Calculated properties

Task: estimate the DD-PBE0 on r2SCAN+rVV10 geometries result for RP-phase Sr5Ti4O13 co-doped with 1 Al and 1 Nb at the Ti site per 2 f.u. (lowest-energy config. found, stress σ = 0, s.g. C2) (remark: not checked against measurements).
Answer: theoretical band gap 3.53 eV

Q: What does DD-RSH-CAM give for W_Zr in zircon (ZrSiO4)?
A: The zero phonon line (hole capture at charge 0) is 4.66 eV, the relaxation energy (hole capture at charge 0) is 1.62 eV, the mean phonon energy (hole capture at charge 0) is 64 meV, the lower bound on the Huang Rhys factor (hole capture at charge 0) is 25.2, the classical barrier to nonradiative capture (hole capture at charge 0) is 1.42 eV and the emission peak if radiative (hole capture at charge 0) is 3.04 eV.

Q: What does PBEsol at r2SCAN's lattice give for Al_Si–N_Si in c-Si (charge -1, Cs symmetry, local vibrational mode: the 2nd highest of 2)?
A: The harmonic wavenumber (64-site cell, one k-point) is 603 cm-1.

Task: estimate the r2SCAN result for an O vacancy with added N near the interface of Si4O5N2 on Si(001) (0.3 Å into the amorphous Si4O5N2 from interface 1) (remark: one site in one model; not checked against measurements).
Answer: passivation reaction energy (negative if exothermic) exchanging atoms with N2 molecules (Fermi level at mid-gap of Si) -0.62 eV and passivation reaction energy (negative if exothermic) from NH3, releasing 3/2 H2 (Fermi level at mid-gap of Si) 0.37 eV

Task: estimate the r2SCAN on HSE06 geometries result for Ta_Hf–H_i in ordered Hf0.5Zr0.5O2 (Pc, monoclinic) (polar orthorhombic phase, Hf and Zr in alternate (001) planes, charge +1, spin 1/2, about C1 symmetry, nucleus: Hf with 7 O at 2.08 to 2.21 Å and 1 H at 2.44 Å, 3.85 Å from the atom with the most spin) (remark: hardly checked against measurements for such a metal; this charge is never the stable one; the isotropic part lacks core polarization).
Answer: isotropic ¹⁷⁷Hf hyperfine coupling a 2.98 MHz and axial ¹⁷⁷Hf hyperfine coupling b (A∥ = a + 2b) 0.40 MHz

Task: estimate the PBEsol result for niobium cluster (n = 6) on a bare GaN(10-10) substrate (unreacted adsorbed state) (remark: the same calculation in r2SCAN+rVV10 missed its lab check; a larger cell may hold a lower, longer shape; rests on an intact structure that is metastable against reacting with the surface; the flat form isn't level).
Answer: energy of the heaped or upright form less the flat-lying form 0.61 eV

Q: What does RPBE on r2SCAN+rVV10 geometries give for a shorted capacitor of polar (Pca21) Hf0.5Zr0.5O2 (001) between Si-ended CoSi2(001) electrodes (8 cation planes thick, ordered alloy, fluorite-type CoSi2 strained to fit the film, abrupt single-domain model, polarization counted from cubic fluorite, with 1/2 N added for each outermost cation at its top interface, polarized toward the top interface) (remark: not checked against measurements; the electrode is strained by up to 5.1%)?
A: The shift of the top interface's electron barrier from the stoichiometric interface's is -0.48 eV.

Q: What does ωB97M-V/SMD//B3LYP-D4 give for OH⁻ attack cleaving the Si–O bond of Si(CH3)2–O in the cyclic cluster Si(CH3)2O(SiH2O) modelling a low-k organosilicate, in aqueous solution (direct reaction in 1 M etchant without forming an adduct, 3 extra explicit solvent waters) (remark: this method missed its lab check)?
A: The electronic energy of the reactant complex relative to the separated reactants is -21.8 kJ/mol, the electronic energy of the transition state relative to the separated reactants (Si-O forms, Si-O breaks and H transfer) is -22.6 kJ/mol and the electronic energy of the product complex relative to the separated reactants is -169.9 kJ/mol.

Task: estimate the r2SCAN result for a Zn atom (bonded to 4 O; 4.00 Å from the defect) at interstitial H (charge -1; as H on metal; nearest metals Zn at 1.6 Å, In at 2.2 Å, Zn at 2.4 Å, Zn at 3.1 Å and In at 3.3 Å) in a-In-Zn-O (cation ratio In:Zn = 1:2) (remark: not checked against measurements; a learned potential made the glass; usually not the lowest form at this charge; without the cell's charged background, about 0.2 eV higher per unit of positive charge; with the core hole its sign may differ).
Answer: initial-state Zn 1s binding-energy shift (relative to its element's mean in the defect-free film) -0.10 eV and initial-state Zn 1s binding-energy shift (relative to the same atom without the defect) -0.16 eV

Task: estimate the r2SCAN result for diffusion of the pair of substitutional Sb and a vacancy on Si sites along the (101) twin boundary in C54 TiSi2 (a < b < c) (remark: not checked against measurements).
Answer: migration barrier (along [010]) 2.04 eV, migration barrier (along [-101]) 1.77 eV, migration barrier in the easiest direction minus the bulk's 0.88 eV and migration barrier in the easiest direction minus the bulk's, plus the segregation energy -0.29 eV

Task: estimate the B3LYP-D4/C-PCM result for the Si(GeH3)2F-GeH3 + HO2⁻ reaction in aqueous solution (Si–Ge bond oxidation, SiGe cluster model) (microsolvated by 3 additional H2O, c(etchant) = 1 mol/L, oxidation in multiple steps) (remark: this method missed its lab check; another of the molecules may react from a side branch more easily; ωB97M-V's barriers for Ge and SiGe are far above those from measured etch rates).
Answer: Gibbs energy rise at 25 °C (between the two points that set ωB97M-V's barrier) 13.7 kJ/mol

Task: estimate the r2SCAN+rVV10 result for the system of one He atom and a single unsupported 1H-MoSe2 sheet without defects (at the in-pore minimum).
Answer: distance from the sheet's mid-plane 0.00 Å, Bader charge of He -0.09 e, shortest distance from the guest He to the sheet's Mo 1.81 Å, widening of the opening (mean in-plane move of the nearest atoms away from the guest) 0.16 Å, largest displacement of an atom of the sheet 0.24 Å and net spin moment 0.00 μB

Task: estimate the r2SCAN with semicore states result for an O atom (bonded to 3 Ga and 1 Zn at 1.88 to 2.28 Å) in a-Ga-Zn-O (cation ratio Ga:Zn = 2:1) (sample 5, generated by quenching, no defect introduced) (remark: such values missed their lab check; a learned potential made the glass).
Answer: quadrupole coupling C_Q of ¹⁷O -3.45 MHz

Task: estimate the r2SCAN on HSE06 geometries result for N_O–N_O in monoclinic ZrO2 (charge +3, spin 1/2, on the O site with 3 Zr at a mean 2.09 Å and the O site with 3 Zr at a mean 2.09 Å, about C1 symmetry, nucleus: Zr with 6 O at 2.04 to 2.26 Å and 1 N at 2.49 Å, 2.49 Å from the atom with the most spin) (remark: the isotropic part lacks core polarization; in a test radical the isotropic part was over 25% off the all-electron value).
Answer: axial ⁹¹Zr hyperfine coupling b (A∥ = a + 2b) -3.07 MHz

Task: estimate the r2SCAN+rVV10 result for diffusion of the Ni vacancy in bulk Pnma NiSi (remark: the same calculation in r2SCAN missed its lab check).
Answer: migration barrier 2.14 eV

Task: estimate the r2SCAN result for Mo_Al in Al3Nb (I4/mmm, tetragonal) (energetically preferred site among the inequivalent ones) (remark: not checked against measurements).
Answer: solution energy (against bulk Mo and bulk Al) 2.10 eV